Calculated properties

We ran DFT-r2SCAN on NiZr6Cl15 (space group Im-3m) and found that its formation energy is -1.97 eV atom⁻¹.
We ran r²SCAN+U on PtNiSr<sub>3</sub>O<sub>6</sub> (space group #167) and found that its formation energy is -2.22 eV atom⁻¹.
When Ca3SiO4Br2 (space group P-1) is calculated with DFT-r2SCAN, the formation energy is -3.02 eV atom⁻¹.
We ran DFT-r2SCAN on RuMg<sub>2</sub>LiH<sub>7</sub> (space group #194) and found that its formation energy is -0.42 eV atom⁻¹.
We ran r²SCAN+rVV10 on In<sub>6</sub>Se<sub>7</sub> (space group #11) and found that its formation energy is -0.65 eV atom⁻¹.
We ran r²SCAN+U on FeBiSr<sub>2</sub>O<sub>6</sub> (space group #14) and found that its formation energy is -2.19 eV atom⁻¹.
When InLiP<sub>2</sub>O<sub>7</sub> (space group #4) is calculated with DFT-r2SCAN, the formation energy is -2.37 eV atom⁻¹.
When InNb<sub>2</sub>C MAX phase is calculated with DFT-r2SCAN, the formation energy is -0.53 eV atom⁻¹.
We ran r²SCAN+rVV10 on GeSeS (space group Pmm2) and found that its formation energy is -0.30 eV atom⁻¹.
We ran DFT-r2SCAN on CrAl<sub>3</sub>Mg<sub>2</sub>S<sub>8</sub> (space group #166) and found that its formation energy is -1.35 eV atom⁻¹.
When Ti6NiBi2 (space group P-62m) is calculated with DFT-r2SCAN, the formation energy is -0.25 eV atom⁻¹.
When Cs2PdH4 (space group P42/mnm) is calculated with r²SCAN+rVV10, the formation energy is -0.35 eV atom⁻¹.
When AgYSrTe<sub>3</sub> (space group #62) is calculated with r²SCAN+rVV10, the formation energy is -1.43 eV atom⁻¹.
We ran r²SCAN+U on CrCuF<sub>6</sub> (space group #148) and found that its formation energy is -2.38 eV atom⁻¹.
When CsZn4As3 (space group P4/mmm) is calculated with DFT-r2SCAN, the formation energy is -0.41 eV atom⁻¹.
We ran DFT-r2SCAN on Mg<sub>2</sub>B<sub>2</sub>O<sub>5</sub> (space group #14) and found that its formation energy is -2.85 eV atom⁻¹.
We ran DFT-r2SCAN on TaInO<sub>4</sub> (space group #30) and found that its formation energy is -2.60 eV atom⁻¹.
When CrSbF<sub>4</sub> (space group #31) is calculated with r²SCAN+U, the formation energy is -2.29 eV atom⁻¹.
We ran r²SCAN+rVV10 on PdK<sub>2</sub>As<sub>2</sub> (space group #63) and found that its formation energy is -0.61 eV atom⁻¹.
We ran r²SCAN+U on Mo5O12F3 (space group P1) and found that its formation energy is -2.08 eV atom⁻¹.
When MgBa<sub>2</sub>O<sub>3</sub> (space group #15) is calculated with DFT-r2SCAN, the formation energy is -2.80 eV atom⁻¹.
When TiK2O3 (space group Cmcm) is calculated with DFT-r2SCAN, the formation energy is -2.65 eV atom⁻¹. As measured, it has a formation enthalpy of -1610 kJ/mol.
We ran DFT-r2SCAN on Gd<sub>2</sub>Si<sub>2</sub>O<sub>7</sub> (space group #92) and found that its formation energy is -3.43 eV atom⁻¹.
We ran DFT-r2SCAN on ScNbO4 (space group C2/m) and found that its formation energy is -3.34 eV atom⁻¹.
We ran r²SCAN+rVV10 on BiSbTe (space group #62) and found that its formation energy is -0.09 eV atom⁻¹.
When Ir<sub>6</sub>Ba<sub>4</sub>O<sub>19</sub> (space group #197) is calculated with DFT-r2SCAN, the formation energy is -1.57 eV atom⁻¹.
When SnHfO<sub>4</sub> (space group #109) is calculated with DFT-r2SCAN, the formation energy is -2.79 eV atom⁻¹.
We ran DFT-r2SCAN on La<sub>2</sub>SrO<sub>4</sub> (space group #227) and found that its formation energy is -3.41 eV atom⁻¹.
We ran DFT-r2SCAN on Eu<sub>2</sub>H<sub>3</sub>Cl (space group #164) and found that its formation energy is -1.22 eV atom⁻¹.
We ran r²SCAN+rVV10 on ordered InSe<sub>0.5</sub>S<sub>0.5</sub> (space group #156) and found that its formation energy is -0.52 eV atom⁻¹.
When Cs4CdSb2Cl12 (space group R-3m) is calculated with r²SCAN+rVV10, the formation energy is -1.76 eV atom⁻¹.
When Ga<sub>4</sub>HgAs<sub>4</sub>S (space group #160) is calculated with DFT-r2SCAN, the formation energy is -0.42 eV atom⁻¹.